clean Cu(111) surface, surface Cu atom (bonded to 9 Cu, and to Sn of the adsorbate; 0.1 Å below the adsorbate-free surface's top heavy atom) beside reacted SnI4 (split into I2Sn (on Cu) and 2 × I (on Cu)), surface coverage 1.14 nm⁻²; r2SCAN+rVV10 (remark: other products may be lower); smallest bond length d(Cu–Cu): 2.43 angstrom; d_max(Cu–Cu): 2.53 angstrom; distance from surface Cu to the bonded Sn atom of the adsorbate: 2.58 angstrom
the reaction CHCCCH2CHCO* → CHCCCH2CHC* + O* on Rh(211); harmonic transition-state theory on optB88-vdW//rev-vdW-DF2 (remark: the same calculation in rev-vdW-DF2 missed its lab check on barriers); log10 of the rate constant of the forward reaction in s⁻¹ at 200 °C: 1.3; log10 of the rate constant of the forward reaction in s⁻¹ at 300 °C: 3.1; log10 of the rate constant of the forward reaction in s⁻¹ at 400 °C: 4.4; log10 of the backward rate constant in site⁻¹ s⁻¹ at 300 °C and unit coverages: 0.2
MoCl5 adsorbed on hydroxylated monoclinic ZrO2(-111), with 4.5 bridging OH per nm², coverage 0.75 per nm², intact; r2SCAN+rVV10 (remark: not checked against measurements; a bond of the surface opens); energy of adsorption, negative when adsorption is favorable: -3.28 eV
a-GaZnO (Ga:Zn = 5:1), Ga atom (neighbours O at 1.86, 1.92, 1.92, 1.94 and 2.02 Å; nearest metal Ga at 2.82 Å; 4.04 Å from the defect) at interstitial H (charge 0; as H on metal; nearest metals Ga at 2.0 Å, Ga at 2.4 Å, Ga at 2.9 Å, Ga at 3.0 Å and Ga at 3.0 Å); HSE06 on r2SCAN geometries (remark: a learned potential made the glass; this method's Ga and In couplings were 30 to 70% too small in two measured radicals; the isotropic part lacks core polarization; this form is never the stable one in HSE06); isotropic average Tr(A)/3 of the ⁶⁹Ga hyperfine tensor: 18.1 MHz; principal ⁶⁹Ga hyperfine coupling constant of smallest magnitude: 15.8 MHz; intermediate-magnitude principal value of the ⁶⁹Ga hyperfine tensor: 16.1 MHz; principal ⁶⁹Ga hyperfine coupling constant of largest magnitude: 22.3 MHz
wurtzite GaN (P63mc), Ni on Ga's site, neutral, 3 unpaired electrons, 1e20 defects/cm³; r2SCAN + T-matrix and Boltzmann transport (remark: this method missed its lab check; leaves out scattering by the defect's spin or reorientation); mean defect-induced phonon scattering rate at 1 THz: 0.0057 ns⁻¹; mean defect-induced phonon scattering rate at 1.5 THz: 0.031 ns⁻¹; mean defect-induced phonon scattering rate at 2 THz: 0.10 ns⁻¹; mean defect-induced phonon scattering rate at 3 THz: 0.60 ns⁻¹; mean defect-induced phonon scattering rate at 4 THz: 2.4 ns⁻¹; mean defect-induced phonon scattering rate at 6 THz: 5.9 ns⁻¹
fluorinated wurtzite ZnO(10-10) with 11.9 F/nm², top Zn atom (originally bonded to 4 F and 1 O) carrying 2 HCOO (the surface has 2 F fewer), periodic surface cell, 1.34 nm² in area; r2SCAN+rVV10 (remark: the surface is metastable, as it has a lower form); Bader partial charge on the zinc atom: 1.42 e; summed ligand Bader charge: -1.34 e; outward displacement of the Zn atom: 1.56 angstrom; shortest surface bond of the Zn atom: 1.90 angstrom; no. of Zn-surface bonds left: 2
α-quartz SiO2 (P3221), Se at the O position, spin magnetic moments of 1 and 0 μB in charge states +1 and 0, respectively; HISS; ΔQ (+1/0): 1.78 amu^½ Å; peak atomic displacement for the +1/0 charge-state pair: 0.12 angstrom
corundum (Al2O3), pair made of an O interstitial and an O interstitial, ground-state configuration in each charge state; r²SCAN (remark: the supercell may bias an open shell's anisotropy; not checked against measurements); lowest principal elastic dipole moment at charge +2 and EF = Ev (positive sign: defect expands the lattice): 27.0 eV; middle of the three eigenvalues of the elastic dipole P, charge state q = +2, Fermi level pinned at the VBM, P > 0 for expansion: 34.4 eV; maximum principal elastic dipole, charge +2, EF − E_VBM = 0 (positive for expansion): 48.1 eV
zinc-blende ZnSe (F-43m), interstitial W; HSE (remark: a lower state may be missing; this method missed its lab check on levels); zero-phonon line energy E_ZPL for capture of a hole by the defect with charge +1: 1.55 eV; E_rel (h⁺ capture at q = +1): 0.30 eV; average phonon energy ⟨ħω⟩ for hole trapping at a defect of charge +1: 23 meV; lower bound on the Huang–Rhys factor S for hole capture in charge state +1: 13.3; classical energy barrier for hole capture by multiphonon emission at charge +1: 1.30 eV; emission peak energy for radiative hole capture in charge state +1: 1.25 eV
diamond cubic Si, pair made of C at an interstitial site and Sb on a lattice site, charge 0, Cs symmetry, local vibrational mode: the 2nd highest of 3, mainly a stretch of Si-C; r²SCAN; mode kinetic energy fraction on the defect C: 0.75; fraction of the mode's kinetic energy on a Si atom 1.77 Å from the defect's C atom (larger fraction of 2 such atoms): 0.19; lower of the kinetic energy distribution (KED) fractions for the 2 silicon atoms 1.77 Å from the defect's carbon: 0.06; angle between ⟨100⟩ and the displacement of the defect C atom: 12 deg
a-InZnO (In:Zn = 2:1), Zn atom (neighbours O at 2.04, 2.04, 2.07 and 2.20 Å; H at 1.72 Å; nearest metal Zn at 2.86 Å; 1.72 Å from the defect) at an O vacancy holding two H (charge +2; as one H on metal and a hydroxyl; the missing O was bonded to 2 In and 2 Zn; nearest metals In at 2.0 Å, Zn at 2.1 Å, In at 2.7 Å, Zn at 3.3 Å and Zn at 3.4 Å); r²SCAN (remark: such values missed their lab check; a learned potential made the glass); C_Q(⁶⁷Zn): -14.8 MHz; electric-field-gradient (EFG) asymmetry η: 0.46
[AlF(N(CH3)2)2] adsorbed on Al3Ti(110) terminated by a layer of Al atoms; detailed balance with unit sticking on RPBE//rev-vdW-DF2 (remark: the same calculation in rev-vdW-DF2 missed its lab check on binding energies); log10 k_des(200 °C) in s⁻¹: 5.5; log10 k_des(300 °C) in s⁻¹: 8.0; log10 k_des(400 °C) in s⁻¹: 9.7
La3Tl5 (Cmcm), r2SCAN structure, axes b < a < c; r2SCAN + spin-orbit coupling + Boltzmann transport with a constant mean free path (remark: not checked against measurements); transverse orbital magnetoresistance ratio averaged over three axes for field times mean free path of 100 T nm: 3.5 %; transverse orbital magnetoresistance ratio averaged over three axes for field times mean free path of 1000 T nm: 80 %; longitudinal orbital magnetoresistance Δρ/ρ at Bℓ = 100 T nm, averaged over three axes: 1.2 %; longitudinal orbital magnetoresistance Δρ/ρ at Bℓ = 1000 T nm, averaged over three axes: 19 %
wurtzite AlN with Lu on 16.7% of the cation sites, (0001) film at -1% biaxial strain, one quasi-random Al40Lu8N48 cell; GGA-PBEsol (remark: the same calculation in r2SCAN+rVV10 missed its lab check); high-frequency relative permittivity ε∞ perpendicular to c: 5.03; εzz^∞ (z ∥ c): 5.25
a-In2O3:H_i; r²SCAN (remark: a learned potential made the glass; not checked against measurements); SD over sites of the lowest one-hop proton transfer barrier to another O, charge state +1: 0.21 eV
Mo(110), with half a layer of O in threefold hollows (2×1), F atom (bonded to Si, and to Mo of the surface) of intact adsorbed SiF4, coverage 0.89 per nm²; r2SCAN on r2SCAN+rVV10 geometries (remark: partly dissociated, with a bond stretched by over 18%; at best metastable, as a reacted form is lower); ground-state QTAIM charge of F: -0.78 e; Bader charge of F with the core hole (hole charge included): -0.07 e; ΔN_Bader of the adsorbate (core-hole state minus ground state, overestimates charge transfer): 0.28